Calculations on interstitial H in amorphous In-Hf-Zn oxide (In:Hf:Zn = 3:1:2) with HSE06 (relaxed in HSE06) + transition-state theory with r2SCAN prefactors (remark: a learned potential made the glass; the activation energy is too high, to judge by measurements on In-Ga-Zn oxides) yield a standard deviation over samples of the activation energy of the defect's diffusivity (charge +1, 100 to 400 °C) of 0.20 eV.